short-circuited MIM structure (insulator: wurtzite GaN(0001), electrodes: MoSi2(110)), 8 cation planes thick, tetragonal MoSi2 strained to fit the film, single domain / LDA on r²SCAN+rVV10 geometries (remark: the same calculation in r2SCAN+rVV10 missed its lab check; the electrode is strained by up to 5.8%; an electrode reconstructed; an interface reacted; includes any change in the interface's bonding) / switching-induced shift of the electron injection barrier (P away from minus toward the electrode): -0.58 eV
CoAl(110)/FE-ZrO2(001) (Pca2_1)/CoAl(110) junction at zero bias (short circuit), t_FE = 8 cation layers, CoAl (CsCl type) strained to the FE, abrupt interfaces, single domain, P referenced to Fm-3m fluorite / PBEsol on r²SCAN+rVV10 geometries (remark: the same calculation in r2SCAN+rVV10 missed its lab check; the electrode is strained by up to 6.5%; sensitive to spin; includes any change in the interface's bonding) / switching-induced shift of the electron injection barrier (P away from minus toward the electrode): -0.71 eV
zero-bias junction of w-AlN(0001) with O-terminated RuO2(101) on both sides, rutile RuO2 strained onto a monodomain film 8 cation planes thick / PBEsol with a finer k-mesh on r²SCAN+rVV10 geometries (remark: the same calculation in r2SCAN+rVV10 missed its lab check; an electrode reconstructed; an interface reacted; includes any change in the interface's bonding) / switching-induced shift of the electron injection barrier (P away from minus toward the electrode): 1.23 eV
zero-bias junction of w-Al0.67Sc0.33N(0001) with N-terminated NbN(111) on both sides, monodomain ordered-alloy ferroelectric (zigzag minority-cation chains) 8 cation layers thick, B1 NbN constrained to its in-plane lattice, abrupt interfaces / LDA on r²SCAN+rVV10 geometries (remark: the same calculation in r2SCAN+rVV10 missed its lab check; the electrode is strained by up to 5.0%; an electrode reconstructed; includes any change in the interface's bonding) / switching-induced shift of the electron injection barrier (P away from minus toward the electrode): 0.12 eV
a shorted capacitor of polar (Pca21) ZrO2 (111) between Ir(111) electrodes, 6 cation planes thick, fcc Ir strained to fit the film, abrupt single-domain model, polarization counted from cubic fluorite / r²SCAN+rVV10 (remark: this method missed its lab check; includes any change in the interface's bonding) / switching-induced shift of the electron injection barrier (P away from minus toward the electrode): -0.20 eV / thick-film-scaled ΔΦ_B for electrons (P away from electrode − P toward electrode): -0.18 eV / λ_eff: -0.025 Å
ferroelectric t-KNbO3(001) (P4mm) between (001)-oriented aluminum plates with no voltage across them, 16 cation planes thick, ending in NbO2 below and KO above, fcc Al strained to fit the film, abrupt single-domain model, at the top electrode / RPBE on r²SCAN+rVV10 geometries (remark: the same calculation in r2SCAN+rVV10 missed its lab check; an electrode reconstructed; sensitive to the k-mesh; carriers spilled into the film in r2SCAN+rVV10, so barriers and fields reflect a pinned band edge, not the interface; includes any change in the interface's bonding) / switching-induced shift of the electron injection barrier (P away from minus toward the electrode): 0.28 eV
MFM capacitor at V = 0 (film: Pca21 Hf0.5Zr0.5O2 (111), both electrodes: Ru (0001)), 6 cation planes thick, ordered alloy, hcp Ru strained to fit the film, abrupt single-domain model, polarization counted from cubic fluorite, with 1 O removed for each outermost cation at its top interface, at the top electrode / TASK on r²SCAN+rVV10 geometries (remark: the same calculation in r2SCAN+rVV10 missed its lab check; includes any change in the interface's bonding) / switching-induced shift of the electron injection barrier (P away from minus toward the electrode): 0.19 eV
a shorted capacitor of wurtzite Al0.67Sc0.33N (0001) between Al(111) electrodes, 8 cation planes thick, ordered alloy with zigzag chains of the rarer cation, fcc Al strained to fit the film, abrupt single-domain model, with 1/3 N added for each outermost cation at its top interface, at the bottom electrode / RPBE on r²SCAN+rVV10 geometries (remark: the same calculation in r2SCAN+rVV10 missed its lab check; an electrode reconstructed; includes any change in the interface's bonding) / switching-induced shift of the electron injection barrier (P away from minus toward the electrode): -0.25 eV
short-circuited capacitor of tetragonal P4mm KNbO3(001) with TiC(001) electrodes, 16 cation planes thick, ending in NbO2 below and KO above, rock-salt TiC strained to fit the film, abrupt single-domain model, at the top electrode / RPBE on r²SCAN+rVV10 geometries (remark: the same calculation in r2SCAN+rVV10 missed its lab check; the electrode is strained by up to 8.1%; sensitive to the k-mesh; carriers spilled into the film in r2SCAN+rVV10, so barriers and fields reflect a pinned band edge, not the interface; includes any change in the interface's bonding) / switching-induced shift of the electron injection barrier (P away from minus toward the electrode): 0.64 eV
a shorted capacitor of polar (Pca21) Hf0.5Zr0.5O2 (111) between Ir(111) electrodes, 6 cation planes thick, ordered alloy, fcc Ir strained to fit the film, abrupt single-domain model, polarization counted from cubic fluorite / r²SCAN+rVV10 (remark: this method missed its lab check; includes any change in the interface's bonding) / switching-induced shift of the electron injection barrier (P away from minus toward the electrode): -0.14 eV / thick-film-scaled ΔΦ_B for electrons (P away from electrode − P toward electrode): -0.13 eV / λ_eff: -0.018 Å
MFM capacitor at V = 0 (film: Pca21 Hf0.5Zr0.5O2 (001), both electrodes: Pt (111)), single-domain ordered-alloy film of 8 cation layers, abrupt interfaces, fcc-Pt coherently strained to the film, cubic fluorite as the polarization reference / TASK on r²SCAN+rVV10 geometries (remark: the same calculation in r2SCAN+rVV10 missed its lab check; the electrode is strained by up to 5.7%; an electrode reconstructed; includes any change in the interface's bonding) / switching-induced shift of the electron injection barrier (P away from minus toward the electrode): -0.15 eV
ferroelectric t-PbTiO3(001) (P4mm) between (001)-oriented chromium plates with no voltage across them, 17 cation-containing layers, TiO2 facing the electrodes, body-centred cubic Cr strained into registry with the film, atomically abrupt, monodomain / PBEsol with a finer k-mesh on r²SCAN+rVV10 geometries (remark: the same calculation in r2SCAN+rVV10 missed its lab check; carriers spilled into the film in r2SCAN+rVV10, so barriers and fields reflect a pinned band edge, not the interface; includes any change in the interface's bonding) / switching-induced shift of the electron injection barrier (P away from minus toward the electrode): 0.51 eV
a shorted capacitor of tetragonal (P4mm) KNbO3 (001) between RuO2-ended SrRuO3(001) electrodes, 17 cation planes thick, ending in KO, cubic perovskite SrRuO3 strained to fit the film, abrupt single-domain model / PBEsol with a finer k-mesh on r²SCAN+rVV10 geometries (remark: the same calculation in r2SCAN+rVV10 missed its lab check; sensitive to spin; a band edge may be pinned at the Fermi level; includes any change in the interface's bonding) / switching-induced shift of the electron injection barrier (P away from minus toward the electrode): 0.80 eV
MFM capacitor of tetragonal (P4mm) KNbO3 (001) with its Ir-terminated IrAl(001) top and bottom electrodes shorted, single-domain NbO2-terminated slab, 17 cation layers thick, CsCl-type IrAl constrained to the slab's in-plane lattice, abrupt contacts / LDA on r²SCAN+rVV10 geometries (remark: the same calculation in r2SCAN+rVV10 missed its lab check; the electrode is strained by up to 6.1%; sensitive to the k-mesh; carriers spilled into the film in r2SCAN+rVV10, so barriers and fields reflect a pinned band edge, not the interface; includes any change in the interface's bonding) / switching-induced shift of the electron injection barrier (P away from minus toward the electrode): 0.56 eV
short-circuited RuO2(100)/HfO2(001)/RuO2(100) capacitor with a polar Pca2_1 film and O-terminated electrodes, 8 cation planes thick, rutile RuO2 strained to fit the film, abrupt single-domain model, polarization counted from cubic fluorite / PBEsol with a finer k-mesh on r²SCAN+rVV10 geometries (remark: the same calculation in r2SCAN+rVV10 missed its lab check; an electrode reconstructed; sensitive to spin; includes any change in the interface's bonding) / switching-induced shift of the electron injection barrier (P away from minus toward the electrode): 1.54 eV
wurtzite-structured Al0.75Sc0.25N(0001) thin film with boron-terminated ZrB2(0001) top and bottom electrodes shorted together, 8 cation layers thick, ordered alloy with zigzag minority-cation chains, AlB2-type ZrB2 strained to match the film, abrupt interfaces, single domain / TASK on r²SCAN+rVV10 geometries (remark: the same calculation in r2SCAN+rVV10 missed its lab check; includes any change in the interface's bonding) / switching-induced shift of the electron injection barrier (P away from minus toward the electrode): -1.28 eV
MFM capacitor at V = 0 (film: Pca21 Hf0.5Zr0.5O2 (001), both electrodes: Mo (110)), 8 cation planes thick, ordered alloy, bcc Mo strained to fit the film, abrupt single-domain model, polarization counted from cubic fluorite, with 1/2 N added for each outermost cation at its top interface, at the bottom electrode / LDA on r²SCAN+rVV10 geometries (remark: the same calculation in r2SCAN+rVV10 missed its lab check; includes any change in the interface's bonding) / switching-induced shift of the electron injection barrier (P away from minus toward the electrode): 0.13 eV
zero-bias junction of w-Zn0.67Mg0.33O(0001) with N-terminated TiN(111) on both sides, monodomain ordered-alloy ferroelectric (zigzag minority-cation chains) 8 cation layers thick, B1 TiN constrained to its in-plane lattice, abrupt interfaces / PBEsol with a finer k-mesh on r²SCAN+rVV10 geometries (remark: the same calculation in r2SCAN+rVV10 missed its lab check; the electrode is strained by up to 6.1%; an electrode reconstructed; a band edge is near the Fermi level in r2SCAN+rVV10, so carriers may spill into the film; includes any change in the interface's bonding) / switching-induced shift of the electron injection barrier (P away from minus toward the electrode): -0.70 eV
MFM capacitor at V = 0 (film: Pca21 Hf0.5Zr0.5O2 (001), both electrodes: Ag (111)), single-domain ordered-alloy film of 8 cation layers, abrupt interfaces, fcc-Ag coherently strained to the film, cubic fluorite as the polarization reference / RPBE on r²SCAN+rVV10 geometries (remark: the same calculation in r2SCAN+rVV10 missed its lab check; includes any change in the interface's bonding) / switching-induced shift of the electron injection barrier (P away from minus toward the electrode): -0.17 eV
a shorted capacitor of wurtzite Al0.67Sc0.33N (0001) on Pt(111) and under Al(111), 8 cation planes thick, ordered alloy with zigzag chains of the rarer cation, fcc Pt and fcc Al strained to fit the film, abrupt single-domain model, at the top electrode / RPBE on r²SCAN+rVV10 geometries (remark: the same calculation in r2SCAN+rVV10 missed its lab check; an electrode reconstructed; includes any change in the interface's bonding) / switching-induced shift of the electron injection barrier (P away from minus toward the electrode): 0.08 eV
a shorted capacitor of polar (Pca21) Hf0.5Zr0.5O2 (001) between B-ended TiB2(0001) electrodes, 8 cation planes thick, ordered alloy, AlB2-type TiB2 strained to fit the film, abrupt single-domain model, polarization counted from cubic fluorite / r²SCAN+rVV10 (remark: this method missed its lab check; includes any change in the interface's bonding) / switching-induced shift of the electron injection barrier (P away from minus toward the electrode): -0.63 eV / thick-film-scaled ΔΦ_B for electrons (P away from electrode − P toward electrode): -0.51 eV / λ_eff: -0.042 Å
a shorted capacitor of wurtzite AlN (0001) between Rh(001) electrodes, 8 cation planes thick, fcc Rh strained to fit the film, abrupt single-domain model / LDA on r²SCAN+rVV10 geometries (remark: the same calculation in r2SCAN+rVV10 missed its lab check; includes any change in the interface's bonding) / switching-induced shift of the electron injection barrier (P away from minus toward the electrode): 0.08 eV
short-circuited thin-film capacitor of (001)-oriented P4mm PbTiO3 contacted by the SrO planes of two SrRuO3(001) electrodes, 17 cation planes thick, ending in TiO2, cubic perovskite SrRuO3 strained to fit the film, abrupt single-domain model, with Zr in place of all the outermost cations at its top interface, at the bottom electrode / PBEsol on r²SCAN+rVV10 geometries (remark: the same calculation in r2SCAN+rVV10 missed its lab check; sensitive to spin; a band edge is near the Fermi level in r2SCAN+rVV10, so carriers may spill into the film; carriers spilled into the film in r2SCAN+rVV10, so barriers and fields reflect a pinned band edge, not the interface; includes any change in the interface's bonding) / switching-induced shift of the electron injection barrier (P away from minus toward the electrode): 1.72 eV
wurtzite AlN(0001) sandwiched between short-circuited Hf(0001) electrodes, 8 cation planes thick, hcp Hf strained to fit the film, single domain / TASK on r²SCAN+rVV10 geometries (remark: the same calculation in r2SCAN+rVV10 missed its lab check; an interface reacted; includes any change in the interface's bonding) / switching-induced shift of the electron injection barrier (P away from minus toward the electrode): -0.44 eV